Formula	Symmetry	System	Method	Result
Mg4InGaAs2N8	No. 6	-	DD-RSH-CAM	calculated band-gap energy 4.0 eV
Li2BaCaP2	No. 164	-	LDA	CBM effective mass 0.45 m₀
In4BAs3Sb2	No. 8	-	r2SCAN	⟨d⟩ from the In site to its 4 NNs 2.694 Å
8H-SiC	No. 186	+3% [0001] uniaxial strain, lateral dimensions fixed	PET-MAD-S 1.6 (machine-learned potential)	strain energy per atom 13.90 meV per atom; axial stress under uniaxial loading (tensile positive) 14.15 GPa